LC-ωPBE-D3(BJ)/SMD//B3LYP-D4 predicts that the aqueous cleavage of the Si-N bond of Si(NHSiH3)2F-NHSiH3 (a cluster model of silicon nitride) by NH2OH (by its O) (3 further explicit waters, etchant at 1 mol/L, associative path) (remark: this method missed its lab check; the change with temperature is unreliable; ωB97M-V's Si-N barriers are far below those from measured etch rates) has a base-10 logarithm of the per-bond Eyring rate in s⁻¹ at 80 °C and an etchant concentration of 1 mol L⁻¹ of 1.4.
PBE0-D3(BJ)/SMD//B3LYP-D4 gives the aqueous cleavage of the Ge-Ge bond of GeH3-GeH3 (a cluster model of germanium) by F⁻ (3 further explicit waters, etchant at 1 mol/L, direct path with no adduct) (remark: this method missed its lab check; the change with temperature is unreliable; ωB97M-V's barriers for Ge and SiGe are far above those from measured etch rates) a base-10 logarithm of the per-bond Eyring rate in s⁻¹ at 80 °C and an etchant concentration of 1 mol L⁻¹ of -11.1.
r2SCAN-D4/SMD//B3LYP-D4 predicts that the aqueous cleavage of the Si-N bond of SiF3-N(SiH3)2 (a cluster model of silicon nitride) by HO2⁻ (keeping its O-O bond) (3 further explicit waters, etchant at 1 mol/L, associative path) (remark: this method missed its lab check; the change with temperature is unreliable; ωB97M-V's Si-N barriers are far below those from measured etch rates) has a base-10 logarithm of the per-bond Eyring rate in s⁻¹ at 80 °C and an etchant concentration of 1 mol L⁻¹ of 3.4.
DLPNO-CCSD(T)/CBS//B3LYP-D4 plus ωB97M-V/SMD solvation gives F⁻ attack on a GeH2(SiH3)-OH cluster representing SiGe with Ge–O bond rupture in aqueous medium (3 further explicit waters, etchant at 1 mol/L, associative path) (remark: this method missed its lab check; the change with temperature is unreliable; rough, as its top isn't a saddle) a base-10 logarithm of the per-bond Eyring rate in s⁻¹ at 80 °C and an etchant concentration of 1 mol L⁻¹ of -2.0.
PBE0-D3(BJ)/SMD//B3LYP-D4 predicts that Ga-P bond breaking by acid hydrolysis (H3O⁺, aqueous) in the Ga(OH)2(H2O)-PH2 cluster model of GaP (no further explicit waters, etchant at 1 mol/L, hydrolysis) (remark: this method missed its lab check; the change with temperature is unreliable; the metal has fewer neighbors than in many solids, so may react far more easily than its film; the metal may hold too few waters; with so few waters the separated reactants lie too high, so the etchant seems too reactive; ωB97M-V's barriers on metals are below measured ones) has a base-10 logarithm of the per-bond Eyring rate in s⁻¹ at 80 °C and an etchant concentration of 1 mol L⁻¹ of 2.3 and a base-10 logarithm of the per-bond Eyring rate in s⁻¹ at 160 °C and an etchant concentration of 1 mol L⁻¹ of 4.2.
LC-ωPBE-D3(BJ)/SMD//B3LYP-D4 gives oxidative attack by aqueous H2O2 on the Ge–H bond of the Ge model cluster Ge(GeH3)2F-H (3 further explicit waters, etchant at 1 mol/L, multistep oxidation) (remark: this method missed its lab check; the change with temperature is unreliable; ωB97M-V's barriers for Ge and SiGe are far above those from measured etch rates) a base-10 logarithm of the per-bond Eyring rate in s⁻¹ at 80 °C and an etchant concentration of 1 mol L⁻¹ of -12.9.
ωB97M-V/C-PCM//B3LYP-D4 predicts that the aqueous cleavage of the Si-H bond of Si(SiH3)3-H (a cluster model of silicon) by water (helped by H3PO4) (3 further explicit waters, etchant at 1 mol/L, direct path with no adduct) (remark: this method missed its lab check; the change with temperature is unreliable) has a base-10 logarithm of the per-bond Eyring rate in s⁻¹ at 80 °C and an etchant concentration of 1 mol L⁻¹ of -12.1 and a base-10 logarithm of the per-bond Eyring rate in s⁻¹ at 160 °C and an etchant concentration of 1 mol L⁻¹ of -9.4.
r2SCAN-D4/SMD//B3LYP-D4 gives Ge–Si bond oxidation by aqueous H2O2/NH3 in the GeH2(SiH3)-SiH3 cluster model of SiGe (3 further explicit waters, etchant at 1 mol/L, its parts already together, multistep oxidation) (remark: this method missed its lab check; the change with temperature is unreliable; the vibrations don't confirm a saddle; ωB97M-V's barriers for Ge and SiGe are far above those from measured etch rates) a log10(k_Eyring/s⁻¹) per bond at 80 °C with 1 mol/L pre-associated etchant of 0.2.
PBE0-D3(BJ)/SMD//B3LYP-D4 gives the aqueous cleavage of the Si-N bond of Si(SiH3)2(NH2)-NHSiH3 (a cluster model of silicon-rich nitride) by acid hydrolysis with H3O⁺ (3 further explicit waters, etchant at 1 mol/L, associative path) (remark: this method missed its lab check; the change with temperature is unreliable; ωB97M-V's Si-N barriers are far below those from measured etch rates) a base-10 logarithm of the per-bond Eyring rate in s⁻¹ at 80 °C and an etchant concentration of 1 mol L⁻¹ of 8.4 and a base-10 logarithm of the per-bond Eyring rate in s⁻¹ at 160 °C and an etchant concentration of 1 mol L⁻¹ of 7.4.
LC-ωPBE-D3(BJ)/SMD//B3LYP-D4 predicts that the aqueous cleavage of the Zn-O bond of Zn(OH)(H2O)2-OZn(OH)(H2O)2 (a cluster model of an oxide of In, Ga, Zn or Sn, such as IGZO or ITO) by oxalic acid (3 further explicit waters, etchant at 1 mol/L, a path on which the metal first binds the new group) (remark: this method missed its lab check; the change with temperature is unreliable; the metal has fewer neighbors than in many solids, so may react far more easily than its film; the metal may hold too few waters; ωB97M-V's barriers on metals are below measured ones; forms with a further bridge, which can be much lower, were left out) has a base-10 logarithm of the per-bond Eyring rate in s⁻¹ at 80 °C and an etchant concentration of 1 mol L⁻¹ of 9.5.
LC-ωPBE-D3(BJ)/SMD//B3LYP-D4 gives Si-O bond breaking by acid hydrolysis (H3O⁺, aqueous) in the Si(OH)3-OSiF3 cluster model of SiO2 (3 further explicit waters, etchant at 1 mol/L, associative path) (remark: this method missed its lab check; the change with temperature is unreliable; probably too high, as the hydronium must stay beside the bond) a base-10 logarithm of the per-bond Eyring rate in s⁻¹ at 80 °C and an etchant concentration of 1 mol L⁻¹ of -0.5 and a base-10 logarithm of the per-bond Eyring rate in s⁻¹ at 160 °C and an etchant concentration of 1 mol L⁻¹ of 0.3.
r2SCAN-D4/SMD//B3LYP-D4 gives the aqueous oxidation of the Si-Si bond of Si(OSiH3)2(SiH3)-SiH3 (a cluster model of silicon under its native oxide) by HO2⁻ (3 further explicit waters, etchant at 1 mol/L, multistep oxidation) (remark: this method missed its lab check; the change with temperature is unreliable; rough, as its top isn't a saddle) a base-10 logarithm of the per-bond Eyring rate in s⁻¹ at 80 °C and an etchant concentration of 1 mol L⁻¹ of 8.0.
r2SCAN-D4/SMD//B3LYP-D4 predicts that HF2⁻ attack on the germanium model cluster Ge(GeH3)3-H in water with cleavage of the Ge–H bond (3 further explicit waters, etchant at 1 mol/L, direct path with no adduct) (remark: this method missed its lab check; the change with temperature is unreliable; ωB97M-V's barriers for Ge and SiGe are far above those from measured etch rates) has a base-10 logarithm of the per-bond Eyring rate in s⁻¹ at 80 °C and an etchant concentration of 1 mol L⁻¹ of -6.7.
LC-ωPBE-D3(BJ)/SMD//B3LYP-D4 gives the reaction with liquid water that breaks the Ti–N bond in a Ti(OH)3-NHTi(OH)3 cluster representing the oxidized surface of titanium nitride (3 further explicit waters, in pure water, hydrolysis) (remark: this method missed its lab check; the change with temperature is unreliable; the metal has fewer neighbors than in many solids, so may react far more easily than its film; the metal may hold too few waters; ωB97M-V's barriers on metals are below measured ones; forms with a further bridge, which can be much lower, were left out) a base-10 logarithm of the per-bond Eyring rate (s⁻¹) in neat water at 80 °C of 9.7 and a base-10 logarithm of the per-bond Eyring rate (s⁻¹) in neat water at 160 °C of 9.0.
PBE0-D3(BJ)/SMD//B3LYP-D4 predicts that H3O⁺-assisted Si–O bond cleavage by H3PO4 in the low-k organosilicate cluster model Si(OSiH3)2(CH3)-OSiH3 in aqueous solution (3 further explicit waters, etchant at 1 mol/L, its parts already together, direct path with no adduct) (remark: this method missed its lab check; the change with temperature is unreliable) has a log10(k_Eyring/s⁻¹) per bond at 80 °C with 1 mol/L pre-associated etchant of 0.7 and a log10(k_Eyring/s⁻¹) per bond at 160 °C with 1 mol/L pre-associated etchant of 1.1.
LC-ωPBE-D3(BJ)/SMD//B3LYP-D4 gives water-induced Si–C bond rupture facilitated by aqueous NH3 in the organosilicate low-k model compound Si(OH)3-CH3 (3 further explicit waters, etchant at 1 mol/L, associative path) (remark: this method missed its lab check; the change with temperature is unreliable) a base-10 logarithm of the per-bond Eyring rate in s⁻¹ at 80 °C and an etchant concentration of 1 mol L⁻¹ of -14.3.